| Crystal | Space group | Case | Theory | Remark | Result |
|---|---|---|---|---|---|
| Cr₄MnAgS₈ | F4̄3m, cubic | 600 K | r2SCAN | - | cubic anharmonicity of the forces at classical thermal amplitudes as a percentage of the harmonic term 25; % of heat-carrying phonon scattering from 4ph processes 12; percentage contribution of tunneling to thermal conductivity 6 |
| MoSnInO₆ | P4₂nm, tetragonal | - | r2SCAN+U | - | rms vibrational amplitude of oxygen in the c direction at 298 K 0.067 Å; rms displacement of O perpendicular to c at 298 K 0.079 Å |
| BaSrAg2S2F2 | P4mm | holes | r2SCAN + spin-orbit coupling | - | Seebeck coefficient S at room temperature and doping concentration 1e+18 cm⁻³ 639 μV K⁻¹; Seebeck coefficient S at room temperature and doping concentration 1e+19 cm⁻³ 441 μV K⁻¹; Seebeck coefficient S at room temperature and doping concentration 1e+20 cm⁻³ 244 μV K⁻¹; Seebeck coefficient S at room temperature and doping concentration 1e+21 cm⁻³ 66 μV K⁻¹ |
| CaGeP₂O₈ | C2/c, monoclinic | 300 K | r2SCAN | - | lattice contribution to the thermal conductivity parallel to a 2.7 W m⁻¹ K⁻¹; lattice contribution to the b-axis thermal conductivity 5.9 W m⁻¹ K⁻¹; lattice thermal conductivity along the c axis 3.8 W m⁻¹ K⁻¹ |
| Sn₄MnTe₅ | I4, tetragonal | - | r2SCAN+rVV10 | without LO-TO splitting | highest optical phonon frequency at Γ 127 cm^-1 |
| RaF2 | Fm-3m | - | r2SCAN | - | ν of the strongest IR band 170 cm^-1; infrared intensity I_IR of the strongest IR-active phonon 615 km/mol; total infrared intensity 615 km/mol; highest polar longitudinal optical phonon frequency 313 cm^-1 |
| H₆O₂ZrF₆ | C2/c, monoclinic | p-type transport | r2SCAN + spin-orbit coupling | The holes are so heavy that they may hop rather than move in bands, which the calculation assumes | Seebeck coefficient S at room temperature and doping concentration 1e+18 cm⁻³ 844 μV K⁻¹; Seebeck coefficient S at room temperature and doping concentration 1e+19 cm⁻³ 645 μV K⁻¹; Seebeck coefficient S at room temperature and doping concentration 1e+20 cm⁻³ 447 μV K⁻¹; Seebeck coefficient S at room temperature and doping concentration 1e+21 cm⁻³ 247 μV K⁻¹ |
| ordered GeSe₀.₇₅S₀.₂₅ | Pmn2₁, orthorhombic | p-type transport | HSE06 + spin-orbit coupling | - | Seebeck coefficient S at room temperature and doping concentration 1e+18 cm⁻³ 530 μV K⁻¹; Seebeck coefficient S at room temperature and doping concentration 1e+19 cm⁻³ 335 μV K⁻¹; Seebeck coefficient S at room temperature and doping concentration 1e+20 cm⁻³ 155 μV K⁻¹; Seebeck coefficient S at room temperature and doping concentration 1e+21 cm⁻³ 54 μV K⁻¹ |